First-principles data

Compound	Case	Functional	Remark	Result
α-cristobalite SiO2(101) with 4.9 single silanols per nm²	reaction O-SiHMe2* + H → O-SiHMe(CH2)* + H2 (hydrogen abstraction by a radical; following O-H* + SiH2Me2 → O-SiHMe2* + H2; the grafted Si is bonded to one O of the surface), 1.63 nm² cell	HSE06-D3(BJ)//r2SCAN+rVV10 with a ωB97M-V cluster correction	not checked against measurements	intrinsic activation energy (adsorbed state to transition state) 0.54 eV; ETS relative to the separated reactants 0.50 eV; E(TS) − E(adsorbed products) 0.52 eV; largest energy rise from any state to any later state along the reaction coordinate, including product desorption 0.54 eV
low-density non-crystalline InGaZnO4 (mass density 5.24 g/cm³)	Ga atom (neighbours O at 1.81, 1.82, 1.90 and 1.90 Å; nearest metal Ga at 2.98 Å), non-defective cell, melt-quench realization 5	r2SCAN ΔSCF	not checked against measurements; a learned potential made the glass	Ga 2p binding energy relative to the average for gallium in the defect-free film 0.02 eV
otherwise H-covered 4H-SiC(000-1)	reaction SiH3* → SiH2* + H* (decomposition of an adsorbed fragment; the group's H moves to a surface C atom that is two bonds from its site) at two neighbouring top atoms (C-SiH3 and bare C), 0.98 nm² cell	transition-state theory on r2SCAN+rVV10	this method missed its lab check on barriers	log k (base 10, s⁻¹), 1100 °C 10.3; log k (base 10, s⁻¹), 1350 °C 10.7; log k (base 10, s⁻¹), 1600 °C 11.0
Si(100)-(2×1):F with one F per dimer atom	etch step (*Ge)2(*SiF)SiF + HF(g) → (*Ge)(*SiF)SiF2 + *GeH (HF breaking the Si-Ge back bond; Ge in place of two of the site's Si neighbours), simulation cell of 1.18 nm²	HSE06-D3(BJ)//r2SCAN+rVV10	its k-points omit Γ, so the gap may be too wide	calculated band gap of the thin slab before the reaction step, including surface states 1.88 eV; highest occupied level of the slab relative to the vacuum level before reaction -7.07 eV; slab conduction band minimum (CBM) including surface states, relative to vacuum, before reaction -5.19 eV; calculated energy gap Eg of the thin slab with its surface states at the transition state 1.72 eV; calculated band gap of the thin slab with adsorbed products, including surface states 1.98 eV